r²SCAN+rVV10//rev-vdW-DF2 gives the reaction Ru(CH2CHCHCH2)(PhEt)* → Ru(CH2CHCHCH)(PhEt)* + H* on Ru(10-15) precovered with 1.2 PhEt per nm² (1.69 nm² cell, PhEt: ethylbenzene) (remark: the same calculation in rev-vdW-DF2 missed its lab check on clean surfaces' barriers; an adsorbate's ring lies on the surface, and has nearly left its metal) an ETS − EIS, with the adsorbed reactant as initial state of 0.41 eV.
rev-vdW-DF2 predicts that the surface reaction CH3OH_ads → CH3O_ads + H_ads on Mo(110) with 5.3 × 10¹⁴ cm⁻² of preadsorbed Cl (1.12 nm² of surface per periodic cell) (remark: this method missed its lab check on clean surfaces' barriers; the layer rearranges into a higher form than its reference, and a lower one may exist) has an ETS − EIS, with the adsorbed reactant as initial state of 0.48 eV, an Ea,rev (from separately adsorbed products) of 1.69 eV and a change in apparent activation energy relative to the clean surface, both measured from the gas phase of 0.41 eV.
rev-vdW-DF2 predicts that CO2(ads) → CO(ads) + O(ads) on the Rh(100) surface (remark: this method missed its lab check) has an ETS − EIS, with the adsorbed reactant as initial state of 0.27 eV and a saddle-point energy with respect to the gaseous reactant of -0.17 eV.
optB88-vdW//rev-vdW-DF2 predicts that the dissociation of adsorbed NH into adsorbed H and N on NH-covered Ir(211) (precoverage 9.1 nm⁻²) (1.09 nm² of surface per periodic cell) (remark: the same calculation in rev-vdW-DF2 missed its lab check on clean surfaces' barriers; the barrier may be too high, as the path starts above the reactants' lowest state; the layer rearranges into a higher form than its reference, and a lower one may exist) has an ETS − EIS, with the adsorbed reactant as initial state of 1.21 eV and a change in apparent activation energy relative to the clean surface, both measured from the gas phase of 1.19 eV.